gas-phase reaction BHBr2 → BBr + HBr
functional: optB88-vdW//PBE0-D3(BJ)
remark: not checked against measurements
enthalpy change for the reaction at 298 K: 342.8 kJ mol⁻¹